Within HISS, substitutional F at the O site in amorphous InGaZnO4 quenched at 270 K/ps (at an O site originally bonded to Ga at 1.90 Å, Ga at 2.04 Å, In at 2.12 Å, In at 2.30 Å) (remark: a learned potential made the glass; not checked against measurements; one site in one model; one of its charges may have a lower form; includes a lasting rearrangement of the glass) is found to have a transition level below conduction band (+1/-1) of -0.79 eV.